Simulation summary

formula; system; functional; remark; result
initially clean m-HfO₂(001) after O → 2 Br exchange at 2.8 O/nm² (rearranged structure); periodic surface cell, 1.05 nm² in area; r2SCAN+rVV10; a rebuilt layer, which a real surface needn't reach; "average Bader charge on added Br atoms coordinated to 2 Hf -0.64 e; average Br–Hf bond length of added Br bonded to 2 Hf 2.739 Å"
α-cristobalite SiO2(101) with 4.9 F per nm², after replacing 3.7 O per nm² by 2 F each; 1.63 nm² cell; r2SCAN+rVV10; -; "average Bader charge on added F atoms coordinated to 1 Si -0.86 e; average F–Si bond length of added F bonded to 1 Si 1.571 Å"